Calculated properties

With SevenNet-0 (machine-learned potential), we obtain for HfO4W (space group Pc, #7) a shear modulus (VRH average) of 39.04 GPa, a Young's modulus E in the Hill approximation of 108.0 GPa, a ν (Hill average) of 0.383, a polycrystalline longitudinal sound velocity of 4.527 km/s, a transverse elastic wave velocity in the polycrystal of 1.974 km/s and an elastic-constant Debye temperature T_D of 291.7 K.
With GGA-PBEsol, we obtain for N2O3Ti3 (space group Cm, #8) ((010) in-plane biaxial strain of -1%) a theoretical band gap of 1.55 eV.
Calculations on red lead (O4Pb3) (under uniaxial strain of +1% in the [100] direction) with PET-OMAD-S (machine-learned potential) yield an energy relative to the unstrained structure of 0.070 meV per atom and an applied uniaxial stress (σ > 0 for tension) of 0.192 GPa.
Calculations on ordered LiTa0.5Nb0.5O3 (space group R3, #146) (R3 chemical order, 77% hetero-pairs) with RPBE yield a theoretical band gap of 2.81 eV.